First-principles data

DFT (r2SCAN) predicts that PbTiF6 [Fm-3m] (on the lattice of CaTiF6) (remark: without LO-TO splitting) has a maximum zone-center phonon frequency (no LO-TO splitting) of 738 1/cm.
HSE06+D3(BJ) gives triclinic Hf₂TeSeS₈ [P1̄, no. 2] a CBM effective mass of 0.21 m_e.
DD-RSH-CAM predicts that tetragonal AlB₄N₅ [I4̄, no. 82] (under 8 GPa pressure) has a computed Eg of 6.16 eV.
rVV10 gives triclinic AsF₄ [P1, no. 1] a lowest Γ-point phonon frequency excluding acoustic modes (imaginary reported as negative) of 56.83 1/cm.
MACE-MPA-0 (machine-learned potential) gives orthorhombic In₂NP [Pmc2₁, no. 26] an atomic volume of 20.5 Å^3/atom.
DFT (PBEsol) gives orthorhombic Ti₃WN₄ [Cmm2, no. 35] a density of 8.310 g cm⁻³, a ⟨dNN⟩ of 2.111 Å, a cell parameter a of 5.441 Å, a b of 5.697 Å, a cell parameter along the c axis of 4.945 Å and a ⟨dNN⟩ (Ti site, 6-fold coordination) of 2.138 Å.
HISS gives tetragonal NiRh₂MgC [P4/mmm, no. 123] (-1.6% isotropic strain within the (110) plane) (remark: without LO-TO splitting) a maximum zone-center phonon frequency (no LO-TO splitting) of 542 1/cm.
RS-DDH+SOC predicts that Fr2NaTlF6 [Fm-3m] has a computed Eg of 7.32 eV.